tetragonal HfRb4Te4 [I-42m]
functional: GGA-PBEsol
remark: without LO-TO splitting
highest zone-center phonon: 192 cm-1

monoclinic AlGaSc2N4 [Pm], point defect Cd_Ga, substituted fraction x = 1/4
functional: HSE
lattice constant a: 4.618 Å
lattice constant b: 3.325 Å
lattice constant c: 6.695 Å
mean distance from the doped site to its 4 nearest neighbours: 2.232 Å
change in volume per atom: 2.462 %

triclinic AlIn5NP5 [P1], point defect C_N, substituted fraction x = 1/4
functional: N12
remark: doubtful: it includes the strain energy of another functional's geometry
substitution energy: 2.15 eV

trigonal FeCsS2O8 [P-3]
functional: GGA-PBEsol
remark: not the ground state
formation energy: -1.59 eV/atom

TaNbAgS4 [P3m1], sheet, 2 layers
functional: r2SCAN+D3(BJ)-ATM
cleavage energy: 0.36 J/m2

tetragonal Zn5Sc4Ca [P4/mmm], (1 0 1) surface, 9.9 Å thick layer
functional: GGA-PBEsol
density of states within about 0.2 eV of the Fermi level: 1.067 states/eV per atom

Mg2Y3Au3In [Amm2]
functional: PET-OMat-S (machine-learned potential)
lowest optical phonon at the zone centre (negative if imaginary): 62.21 cm⁻¹

trigonal Nb2Li2Se3S [P3m1], (11-20) surface, 5.2 Å thick layer
functional: r²SCAN
electron affinity: 4.50 eV

tetragonal Ni2PdCo [I-4m2]
functional: rMS-RPBEl
magnetic moment: 0.91 μB/atom

Pt4GaSn [P4/mmm]
functional: HSE
calculated band gap: 0.00 eV

rhombohedral Al5As3Sb2 [R3m], neutral point defect Al_Sb (site 2 of 2), 40-atom supercell, elemental reference states
functional: optB86b-vdW
remark: doubtful: it includes the strain energy of another functional's geometry
formation energy: 1.76 eV

triclinic In6AsSb5 [P-1], point defect S_Sb (site 3 of 3), substituted fraction x = 1/10
functional: DFT-LDA
density of states within about 0.4 eV of the Fermi level: 0.524 states/eV per atom